Simulation summary

| formula | system | functional | remark | result |
|---|---|---|---|---|
| Ru(cymene)(tmm) adsorbed on Ru(0001) precovered with 7.5 NH per nm² | 1.59 nm² cell, cymene: p-cymene, tmm: trimethylenemethane | optB88-vdW//rev-vdW-DF2 | the same calculation in rev-vdW-DF2 missed its lab check on clean surfaces; the layer has a lower arrangement that the search missed | E_ads (negative if bound) -1.21 eV |
| NH2/anatase TiO2(001) adsorption system with a bare substrate | molecularly adsorbed at 0.78 per nm² | RPBE-D3//r²SCAN+rVV10 | not checked against measurements; the real surface's reconstruction is left out; the surface is metastable, as it has a lower form; a bond of the surface opens | adsorption energy E_ads (negative = exothermic) -1.56 eV |
| SiMe3(NMe2) adsorbed on Si(100)-(2×1), with one Br on each dimer atom | molecularly adsorbed at 0.85 per nm² | ωB97M-V//r²SCAN+rVV10 | not checked against measurements | adsorption energy E_ads (negative = exothermic) -0.58 eV |
| atomic Cl on the (111) facet of NiSi terminated by both Ni and Si, precovered with 3.5 N(CH3)2 per square nanometre | slab area 1.16 × 10⁻¹⁴ cm² per cell | r²SCAN+rVV10//rev-vdW-DF2 | the same calculation in rev-vdW-DF2 missed its lab check on clean surfaces | E_ads (negative if bound) -3.61 eV; adsorption energy difference from the bare surface (positive if weaker) 0.37 eV |
| CH3/CoSi2(111) (Si termination, CH2CHCH2 precoverage 6.3 nm⁻²) | slab area 1.12 × 10⁻¹⁴ cm² per cell | r²SCAN+rVV10//rev-vdW-DF2 | the same calculation in rev-vdW-DF2 missed its lab check on clean surfaces; the surface itself rearranges; the search may have missed a lower arrangement of the layer | E_ads (negative if bound) -1.75 eV; adsorption energy difference from the bare surface (positive if weaker) 0.58 eV |
| (H3Si)3N adsorbed on pristine GaN(10-10) | molecularly adsorbed at 1.01 per nm² | HSE06-D3//r²SCAN+rVV10 | not checked against measurements; at best metastable, as a reacted form is lower in r2SCAN+rVV10 | adsorption energy E_ads (negative = exothermic) -1.39 eV |
| AlCl3 adsorbed on the Al-terminated Al3Ti(110) surface pre-covered by 15.0 F nm⁻² | slab area 1.4 × 10⁻¹⁴ cm² per cell | rev-vdW-DF2 | this method missed its lab check on clean surfaces; the surface itself rearranges; the layer rearranges into a lower form than its reference; an adsorbed state may be short-lived; may include a further rebuilding of the surface | E_ads (negative if bound) -1.06 eV |
| AlI3 on Al-terminated NiAl(100) | - | rev-vdW-DF2 | this method missed its lab check; some starts fell apart, so it may be short-lived | E_ads (negative if bound) -3.14 eV; formation energy relative to Al(s), HI(g) and H2(g) -5.85 eV |